First-principles data

formula & system & theory & remark & result \\
\hline
gallium nitride & substitutional Ca impurity at the Ga site neighboring a substitutional Fe impurity at the Ga site, charge -1, spin 5/2, about Cs symmetry, nucleus: Fe with 4 N at 1.89 to 2.00 Å, part of the defect and with the most spin & DD-PBE0 on HSE06 geometries & transition-metal guests' couplings missed their lab check; the orbital term is left out, and may be large & isotropic component of the ⁵⁷Fe A tensor -14.3 MHz; iron-57 axial hyperfine constant (A∥ − A_iso)/2 -0.31 MHz \\
Mo(N(CH3)2)4(a) → Mo(N(CH3)2)3(a) + N(CH3)2(a) on Mo(110) at an Zn precoverage of 14.3 nm⁻² & surface cell area 1.75 nm² & RPBE//rev-vdW-DF2 & DFT didn't follow the whole path & barrier height from the adsorbed reactant to the transition state 2.70 eV; TS energy vs. gas-phase reactant 2.58 eV \\